When the recoil ejection of N from the surface of bare cubic TaN(100) (cell 0.77 nm², 0 K, highest N in the slab (5 N-Ta bonds to the surface) recoiling with 10.02 eV at 25° from the outward normal, azimuth random and open, single trajectory) is calculated with r²SCAN molecular dynamics, the net potential-energy increase ΔEp after 73.92 fs is 7.54 eV.
We ran r²SCAN+rVV10 on monoclinic (P21/c) Hf0.5Zr0.5O2 with Ge on 6.25% of the cation sites and Ce on 6.25% of the cation sites (stress-free, one quasi-random Hf14Zr14Ge2Ce2O64 cell) and found that its angle between the a and c axes of the monoclinic cell (β) is 98.4 deg and its V/N_cation is 35.03 Å3.
We ran PBEsol ΔSCF on r²SCAN geometries on Na on the Sr site in tetragonal strontium titanate (charge -1, atom: Sr with 12 O at 2.65 to 2.88 Å, 3.9 Å from the defect) (remark: such values missed their lab check, which had only other elements) and found that its Sr 3d core-level shift relative to the perfect crystal is 0.05 eV.
We ran rev-vdW-DF2 on an ordered monolayer of the aminosilane C14H16F17NSi (O-H* + R-SiMe2(NMe2) → O-SiMe2R* + HNMe2, R = 1H,1H,2H,2H-perfluorodecyl) on 4H-SiC(0001), with one OH on each top Si atom (remark: not checked against measurements; on the hexagonally stacked one of this polytype's two terraces; a small difference, which magnifies errors; at one density or more, the reference surface relaxed to a lower form) and found that its reaction energy per additional molecule as coverage goes from 2.04 to 2.44 nm⁻² (negative if favourable) is 0.1 eV and its reaction energy per additional molecule as coverage goes from 2.44 to 3.05 nm⁻² (negative if favourable) is -0.8 eV.
When a Ga atom (bonded to 4 O; 3.81 Å from the defect) at an O vacancy holding one H (charge +1; as H on metal; the missing O was bonded to 3 Ga; nearest metals Ga at 1.6 Å, Ga at 1.9 Å, Ga at 2.3 Å, Ga at 3.2 Å and Ga at 3.6 Å) in amorphous Ga-Zn oxide (Ga:Zn = 5:1) is calculated with r²SCAN (remark: not checked against measurements; a learned potential made the glass; includes a lasting rearrangement of the glass; without the cell's charged background, about 0.2 eV higher per unit of positive charge; with the core hole its sign may differ), the initial-state gallium 1s core-electron binding energy minus its mean value in the film without defects is -0.37 eV and the Ga 1s binding energy shift without final-state effects, relative to the same atom in the absence of the defect is -0.34 eV.
We ran ωB97M-V/SMD//B3LYP-D4 on H₃PO₄-assisted hydrolysis of the Si–O bond in the silicon oxynitride cluster model Si(OH)₃-OSi(NH₂)₃ in aqueous solution (associative alternative to the lowest reaction path identified, at 1 M etchant with 3 more explicit waters) (remark: this method missed its lab check) and found that its ΔG‡(25 °C, largest rise from reactants or any earlier minimum) is 81.7 kJ mol⁻¹.
We ran HSE on N on Si's site near the interface of SiO2 on Si0.75Ge0.25(001) strained to Si (Si₀.₇₅Ge₀.₂₅ side of interface 1, d = 3.8 Å) (remark: one site in one model; one charge is only metastable; this method missed its lab check) and found that its energy of the +1/0 transition level relative to the valence-band edge of Si₀.₇₅Ge₀.₂₅ is -0.19 eV.
We ran rev-vdW-DF2 on the reaction Ru(Me-amd)2(CO)2* → Ru(CH3NC(CH3)NCH2)(Me-amd)(CO)2* + H* on Al-terminated RuAl(100) precovered with 14.9 Al per nm² (1.61 nm² cell, Me-amd: N,N'-dimethylacetamidinate) (remark: this method missed its lab check on clean surfaces' barriers; the surface itself rearranges; the layer is metastable) and found that its barrier height from the adsorbed reactant to the transition state is 1.53 eV and its transition-state energy referenced to the vapour-phase reactant is -0.70 eV.
When the band of the antisymmetric deformation of CH3 bonded to C (12 modes per cell) at the reacting site after the step O-H* + Hf(OiPr)4 → O-Hf(OiPr)3* + iPrOH on α-cristobalite SiO₂(101) slab bearing 4.9 single silanols (≡Si-OH) per square nanometer of surface (simulation cell of 1.6 nm²) is calculated with GGA-PBEsol (remark: such values missed their lab check in r2SCAN+rVV10; another conformer than in r2SCAN+rVV10; the product may have lower forms), the intensity-weighted mean harmonic frequency is 1419 cm⁻¹.
We ran r²SCAN with semicore states on a Zn atom (bonded to 5 O at 1.93 to 2.26 Å) in amorphous In-Ga-Zn oxide (In:Ga:Zn = 2:1:1) (defect-free, quenched sample 8) (remark: such values missed their lab check; a learned potential made the glass) and found that its C_Q(⁶⁷Zn) is 30.7 MHz.
When an In atom (bonded to 3 C, and to O of the surface) of intact adsorbed InMe3 on hydroxylated (1̄11) surface of monoclinic ZrO₂ with 4.5 bridging OH groups per nm² (at a coverage of 0.75/nm²) is calculated with r²SCAN ΔSCF on r²SCAN+rVV10 geometries (remark: its lab check passed, but had no case like this; its calibration, in a metal, may not carry over; a bond of the surface opens), the EB(In 3d5/2) (adsorbate-free surface E_vac = 0, calibrated to one experimental line) is 448.49 eV.
We ran r²SCAN on an O atom (bonded to 1 In and 2 Ga; 3.03 Å from the defect) at an O vacancy (charge 0; the missing O was bonded to 2 In and 1 Ga; nearest metals In at 1.6 Å, Ga at 1.7 Å, In at 2.6 Å, In at 3.3 Å and In at 3.6 Å) in amorphous oxide of In and Ga in the atomic ratio 2:1 (remark: such values missed their lab check; a learned potential made the glass) and found that its ¹⁷O quadrupole coupling constant (C_Q) is 5.58 MHz and its EFG asymmetry parameter η is 0.27.